First-principles data

Task: estimate the rev-vdW-DF2 result for titanium(IV) selenide in P6_3/mmc.
Answer: D(E) averaged from about 0.2 eV below to about 0.2 eV above E_F 0.408 states/eV per atom, Hill shear modulus 16.46 GPa, Hill-averaged Young's modulus 43.48 GPa, energy relative to the 1T phase 130.1 meV atom⁻¹ and Hill-averaged Poisson ratio 0.321

Task: estimate the r2SCAN+rVV10 result for FeCo4Pt in P6/mmm (+1.5% shear strain between [0001] and [11-20]) (remark: doubtful: the average over energy may be far from the value at the Fermi level itself, and can even change the other way).
Answer: D(E) averaged from about 0.2 eV below to about 0.2 eV above E_F 0.699 states/eV per atom

Q: What does DFT-LDA give for VMoSiC3 in P3m1?
A: The D(E) averaged from about 0.2 eV below to about 0.2 eV above E_F is 0.494 states/eV per atom.

Task: estimate the DFT-LDA result for ZrTiVN3 in P3m1 (-3% biaxial strain in the (11-20) plane).
Answer: D(E) averaged from about 0.2 eV below to about 0.2 eV above E_F 0.498 states/eV per atom, E(ε) − E(0) 33.84 meV atom⁻¹ and ⟨σ_∥⟩ (tension positive) -19.11 GPa

Q: What does HSE give for Ta2PtSi2 in Immm?
A: The D(E) averaged from about 0.2 eV below to about 0.2 eV above E_F is 0.232 states/eV per atom.

Task: estimate the MS2 result for CeAu2Si2 in I4/mmm (on the lattice of CeCu2Si2).
Answer: D(E) averaged from about 0.2 eV below to about 0.2 eV above E_F 1.049 states/eV per atom

Q: What does HSEsol give for WSi8 in I4/mmm (on the lattice of WAl8)?
A: The D(E) averaged from about 0.2 eV below to about 0.2 eV above E_F is 0.311 states/eV per atom.

Q: What does SOGGA give for Hf5Mn4Cu in P4/mmm (+2.4% uniaxial strain along [110], other dimensions held)?
A: The D(E) averaged from about 0.2 eV below to about 0.2 eV above E_F is 1.071 states/eV per atom, the spin polarization near the Fermi level is -40.71 % and the largest local spin magnetic moment μ_spin is 0.980 μB.